Computed values

At the r²SCAN on HSE06 geometries level, the complex formed by a N interstitial defect and a substitutional Ti impurity at the Hf site in monoclinic HfO2 (charge 0, spin 1/2, about C1 symmetry, nucleus: O with 3 Hf at 2.05 to 2.09 Å, 3.17 Å from the atom with the most spin) (remark: this charge is never the stable one; in a test radical the isotropic part was over 25% off the all-electron value) shows an isotropic hyperfine interaction with the oxygen-17 nucleus of -10.0 MHz and a uniaxial hyperfine constant b of the oxygen-17 nucleus (A∥ = a + 2b) of -5.39 MHz.